Calculated properties

B2 ScCd was studied in PET-MAD-S 1.6 (machine-learned potential), where its volume equals 22 Å³/atom. Within PET-OMAD-S+D3(BJ) (machine-learned potential), β-InSe is found to have a volume of 28 Å³/atom.